Computed values

According to RPBE//rev-vdW-DF2, the surface reaction SiBrCl₂(ads) → SiCl₂(ads) + Br(ads) on C49-TiSi₂(021) with Si termination (lattice parameters a < c < b) has an activation barrier relative to the adsorbed reactant of 0.61 eV.
According to r2SCAN+rVV10//rev-vdW-DF2, BF₃* → BF₂* + F* on Mo(321) (remark: the same calculation in rev-vdW-DF2 missed its lab check) has an activation barrier relative to the adsorbed reactant of 0.24 eV and a transition-state level on the energy profile, with the gas-phase reactant as zero of -0.80 eV.
At the rev-vdW-DF2 level, the reaction cyclo[C(C)CCC(CC)CHCH]* → cyclo[C(C)CCC(C)CHCH]* + C* on Ru(10-15) (remark: this method missed its lab check) shows an activation barrier relative to the adsorbed reactant of 1.59 eV.
At the r2SCAN+rVV10//rev-vdW-DF2 level, the reaction AlH(hfac)* → Al(hfac)* + H* on Ir(111) (hfac: hexafluoroacetylacetonate) (remark: the same calculation in rev-vdW-DF2 missed its lab check; a bond is so stretched that an adsorbate may be little more than its pieces; the barrier may be far too high, as the path may not begin at the reactant's lowest pose) shows an activation barrier relative to the adsorbed reactant of 0.37 eV.
At the optB88-vdW//rev-vdW-DF2 level, N–O bond scission of NO* to N* + O* over the Si termination of tetragonal MoSi₂(112) (remark: the same calculation in rev-vdW-DF2 missed its lab check; the surface itself rearranges) shows an activation barrier relative to the adsorbed reactant of 0.12 eV.
At the r2SCAN+rVV10//rev-vdW-DF2 level, the reaction Cu(P(CH3)3)(Cp)* → Cu(cyclo[CCHCHCHCH])(P(CH3)3)* + H* on Al-terminated θ-CuAl2(001) (remark: the same calculation in rev-vdW-DF2 missed its lab check) shows an activation barrier relative to the adsorbed reactant of 0.99 eV and a transition-state level on the energy profile, with the gas-phase reactant as zero of -0.79 eV.
At the r2SCAN+rVV10//rev-vdW-DF2 level, cyclo[CH₂CH₂CHCHCH₂CHCHCH]* → cyclo[CH₂CHCHCHCH₂CHCHCH]* + H* on Rh(111) (remark: the same calculation in rev-vdW-DF2 missed its lab check; the slab's lower magnetic state isn't used) shows an activation barrier relative to the adsorbed reactant of 0.38 eV.
According to rev-vdW-DF2, the reaction tmeda* → CH3N(CH3)CH2CHN(CH3)CH3* + H* on Co(0001) (tmeda: tetramethylethylenediamine) (remark: this method missed its lab check) has an activation barrier relative to the adsorbed reactant of 0.63 eV and a transition-state level on the energy profile, with the gas-phase reactant as zero of -0.82 eV.
According to r2SCAN+rVV10//rev-vdW-DF2, dissociation of adsorbed CH₃CH₂CH₂CH₃ into CH₃CH₂CH₂CH₂* and H* on Si-terminated Mo₃Si(110) (remark: the same calculation in rev-vdW-DF2 missed its lab check; the barrier may be too low, as DFT didn't follow the whole path) has an activation barrier relative to the adsorbed reactant of 1.16 eV and a transition-state level on the energy profile, with the gas-phase reactant as zero of 0.73 eV.
At the rev-vdW-DF2 level, CH₃N(C)CH₃* → CH₃N(C)CH₂* + H* on Cu(111) (remark: this method missed its lab check) shows an activation barrier relative to the adsorbed reactant of 1.63 eV.
At the RPBE//rev-vdW-DF2 level, dissociation of adsorbed CH₃NH₂ into CH₃NH* and H* on Al-terminated Al₃Ti(110) shows an activation barrier relative to the adsorbed reactant of 1.35 eV and a transition-state level on the energy profile, with the gas-phase reactant as zero of 0.77 eV.
According to rev-vdW-DF2, the reaction AlCpI* → AlI* + (Cp)* on Al/Co-terminated CoAl(110) (remark: this method missed its lab check; the program warned about an electronic state) has an activation barrier relative to the adsorbed reactant of 0.56 eV.